We ran DD-RSH-CAM on arsenic at an interstitial site (Asᵢ) in ZrHfO₄ (space group P-1, triclinic) (chemically ordered alloy) and found that its distance from the As atom to its nearest neighbour, O (charge +5) is 1.73 Å, its distance from the As atom to its nearest neighbour, O (charge +3) is 1.71 Å, its distance from the As atom to its nearest neighbour, O (charge +1) is 2.02 Å, its distance from the As atom to its nearest neighbour, O (charge -1) is 1.88 Å and its distance from the As atom to its nearest neighbour, Zr (charge -3) is 2.51 Å.
When arsenic at the fluorine position (As_F) in rhombohedral YOF is calculated with r2SCAN, the distance from the As atom to its nearest neighbour, O (charge +4) is 1.79 Å, the displacement of the As atom from the lattice site (charge +4) is 0.39 Å, the distance from the As atom to its nearest neighbour, O (charge +2) is 1.88 Å, the displacement of the As atom from the lattice site (charge +2) is 0.38 Å, the distance from the As atom to its nearest neighbour, O (charge +1) is 2.01 Å and the displacement of the As atom from the lattice site (charge +1) is 1.89 Å.
When interstitial As in ZrO2 (space group P42/nmc) is calculated with DD-RSH-CAM (remark: this charge state isn't settled), the distance from the As atom to its nearest neighbour, O (charge +5) is 1.77 Å, the distance from the As atom to its nearest neighbour, O (charge +3) is 1.74 Å, the distance from the As atom to its nearest neighbour, O (charge -1) is 1.85 Å, the distance from the As atom to its nearest neighbour, O (charge -2) is 2.38 Å and the distance from the As atom to its nearest neighbour, Zr (charge -3) is 2.59 Å.
When As on O's site in MgAl2O4 spinel (space group Fd-3m) is calculated with HSE06, the distance from the As atom to its nearest neighbour, O (charge +3) is 1.92 Å, the displacement of the As atom from the lattice site (charge +3) is 1.08 Å, the distance from the As atom to its nearest neighbour, Mg (charge +2) is 2.52 Å, the displacement of the As atom from the lattice site (charge +2) is 0.76 Å, the distance from the As atom to its nearest neighbour, Mg (charge +1) is 2.40 Å and the displacement of the As atom from the lattice site (charge +1) is 0.65 Å.
When As on Al's site in rhombohedral LaAlO3 (space group R-3c) is calculated with r2SCAN, the distance from the As atom to its nearest neighbour, O (charge +2) is 1.83 Å, the displacement of the As atom from the lattice site (charge +2) is 0.00 Å, the distance from the As atom to its nearest neighbour, O (charge 0) is 2.05 Å and the displacement of the As atom from the lattice site (charge 0) is 0.00 Å.
We ran DD-RSH-CAM on As on O's site in monoclinic HfO2 (space group P21/c) (on the 4e site with 3 Hf + 1 O neighbours at a mean 2.19 Å) and found that its distance from the As atom to its nearest neighbour, O (charge +5) is 1.75 Å, its displacement of the As atom from the lattice site (charge +5) is 1.93 Å, its distance from the As atom to its nearest neighbour, O (charge +3) is 1.79 Å, its displacement of the As atom from the lattice site (charge +3) is 1.37 Å, its distance from the As atom to its nearest neighbour, O (charge +1) is 1.93 Å and its displacement of the As atom from the lattice site (charge +1) is 1.36 Å.
We ran DD-RSH-CAM on As on O's site in ferroelectric LiTaO3 (space group R3c) and found that its distance from the As atom to its nearest neighbour, O (charge +3) is 1.77 Å, its displacement of the As atom from the lattice site (charge +3) is 1.31 Å, its distance from the As atom to its nearest neighbour, O (charge +1) is 1.91 Å, its displacement of the As atom from the lattice site (charge +1) is 0.81 Å, its distance from the As atom to its nearest neighbour, Li (charge -1) is 2.29 Å and its displacement of the As atom from the lattice site (charge -1) is 0.67 Å.
We ran r2SCAN on arsenic at an interstitial site (Asᵢ) in alpha-Ga₂O₃ and found that its distance from the As atom to its nearest neighbour, O (charge +3) is 1.78 Å and its distance from the As atom to its nearest neighbour, O (charge +1) is 1.90 Å.
We ran r2SCAN on interstitial As in WO3 (space group P21/c) and found that its distance from the As atom to its nearest neighbour, O (charge +3) is 1.86 Å.
We ran r2SCAN on arsenic at the oxygen position (As_O) in YAG (Al₅Y₃O₁₂) and found that its distance from the As atom to its nearest neighbour, O (charge +1) is 1.96 Å, its displacement of the As atom from the lattice site (charge +1) is 0.64 Å, its distance from the As atom to its nearest neighbour, Al (charge 0) is 2.21 Å, its displacement of the As atom from the lattice site (charge 0) is 0.41 Å, its distance from the As atom to its nearest neighbour, Al (charge -1) is 2.17 Å and its displacement of the As atom from the lattice site (charge -1) is 0.42 Å.
We ran DD-RSH-CAM on As on O's site in rutile SnO2 (space group P42/mnm) and found that its distance from the As atom to its nearest neighbour, O (charge +5) is 1.75 Å, its displacement of the As atom from the lattice site (charge +5) is 1.59 Å, its distance from the As atom to its nearest neighbour, O (charge +3) is 1.80 Å, its displacement of the As atom from the lattice site (charge +3) is 1.33 Å, its distance from the As atom to its nearest neighbour, O (charge +1) is 1.85 Å and its displacement of the As atom from the lattice site (charge +1) is 0.88 Å.
We ran DD-RSH-CAM on As on Sn's site in alpha-SnO (space group P4/nmm) and found that its distance from the As atom to its nearest neighbour, O (charge +1) is 1.91 Å and its displacement of the As atom from the lattice site (charge +1) is 0.34 Å.
We ran r2SCAN on arsenic at an interstitial site (Asᵢ) in zincite (ZnO) and found that its distance from the As atom to its nearest neighbour, O (charge +3) is 1.80 Å, its distance from the As atom to its nearest neighbour, O (charge +1) is 1.88 Å and its distance from the As atom to its nearest neighbour, O (charge 0) is 1.79 Å.
We ran DD-RSH-CAM on arsenic at the oxygen position (As_O) in tetragonal TiBaO₃ (space group P4mm, tetragonal) (substitutional site 1b, coordination number 2 with Ti ligands, mean bond length at the site 2.05 Å) (remark: the perfect host is probably unstable at 0 K) and found that its distance from the As atom to its nearest neighbour, O (charge +5) is 1.72 Å, its displacement of the As atom from the lattice site (charge +5) is 0.69 Å, its distance from the As atom to its nearest neighbour, O (charge +3) is 1.79 Å, its displacement of the As atom from the lattice site (charge +3) is 1.02 Å, its distance from the As atom to its nearest neighbour, O (charge +1) is 1.89 Å and its displacement of the As atom from the lattice site (charge +1) is 0.13 Å.
We ran HSE06 on arsenic at the oxygen position (As_O) in cubic Y₂O₃ and found that its distance from the As atom to its nearest neighbour, O (charge +5) is 1.76 Å, its displacement of the As atom from the lattice site (charge +5) is 2.23 Å, its distance from the As atom to its nearest neighbour, O (charge +3) is 1.83 Å, its displacement of the As atom from the lattice site (charge +3) is 2.20 Å, its distance from the As atom to its nearest neighbour, O (charge +1) is 1.90 Å and its displacement of the As atom from the lattice site (charge +1) is 1.39 Å.
We ran DD-RSH-CAM on As on O's site in cubic SrTiO3 (space group Pm-3m) and found that its distance from the As atom to its nearest neighbour, O (charge +5) is 1.84 Å, its displacement of the As atom from the lattice site (charge +5) is 0.69 Å, its distance from the As atom to its nearest neighbour, O (charge +3) is 1.80 Å, its displacement of the As atom from the lattice site (charge +3) is 0.86 Å, its distance from the As atom to its nearest neighbour, O (charge +1) is 1.89 Å and its displacement of the As atom from the lattice site (charge +1) is 0.14 Å.